Simulation summary

Formula; Symmetry; experiment; Functional; Result
KBa₂Bi₅O₁₂ (potassium barium bismuth oxide); P1, No. 1; -; r²SCAN; "calculated density 7.83 g/cm³; ΔE vs. competing phases 31 meV/atom; E_coh 4.14 eV atom⁻¹"
Pr₃SbSe₃; I4₁32, No. 214; -; r2SCAN+rVV10; "calculated density 5.54 g/cm³; ΔE vs. competing phases 93 meV/atom"
Ag2PbZnS4; I-4; -; r2SCAN+rVV10; "calculated density 5.49 g/cm³; ΔE vs. competing phases 111 meV/atom; E_coh 3.28 eV atom⁻¹"
WNiPd intermetallic; Pmmn, No. 59; -; r²SCAN; "calculated density 14.26 g/cm³; ΔE vs. competing phases 64 meV/atom; E_coh 5.58 eV atom⁻¹; electronic DOS g(E_F) 0.55 per eV per atom"
NaSc7Ta4WC9F6; Cm; -; r²SCAN; "calculated density 6.88 g/cm³; ΔE vs. competing phases 0 meV/atom; E_coh 6.89 eV atom⁻¹; electronic DOS g(E_F) 0.07 per eV per atom"
Hf₁₇Ge₁₈ (hafnium germanide); Cmcm, No. 63; -; r²SCAN; "calculated density 11.38 g/cm³; ΔE vs. competing phases 21 meV/atom; E_coh 5.74 eV atom⁻¹; electronic DOS g(E_F) 0.29 per eV per atom"
TaNb₂Bi intermetallic; P4/nmm, No. 129; -; r²SCAN; "calculated density 11.07 g/cm³; ΔE vs. competing phases 25 meV/atom; E_coh 5.80 eV atom⁻¹; electronic DOS g(E_F) 0.78 per eV per atom"
Pt₂SnSb (platinum tin antimonide); Pmmn, No. 59; -; r²SCAN; "calculated density 12.73 g/cm³; ΔE vs. competing phases 1 meV/atom; E_coh 4.81 eV atom⁻¹; electronic DOS g(E_F) 0.43 per eV per atom"
BaNb2O6; P-1; BaNb2O6 (phase not stated): density 5.44 g/cm³; r²SCAN; "calculated density 5.09 g/cm³; ΔE vs. competing phases 37 meV/atom; E_coh 6.63 eV atom⁻¹"
RbAgF4; I4/mcm; -; r2SCAN+rVV10; "calculated density 4.26 g/cm³; ΔE vs. competing phases 14 meV/atom; E_coh 3.17 eV atom⁻¹"
CsZr₁₂Si₁₂Sb₈Te₄; Fmmm, No. 69; -; r2SCAN+rVV10; "calculated density 5.70 g/cm³; ΔE vs. competing phases 38 meV/atom; E_coh 5.14 eV atom⁻¹; electronic DOS g(E_F) 0.23 per eV per atom"
KCa₄P₂Br₃; R-3m, No. 166; -; r²SCAN; "calculated density 2.92 g/cm³; ΔE vs. competing phases 9 meV/atom; E_coh 3.83 eV atom⁻¹"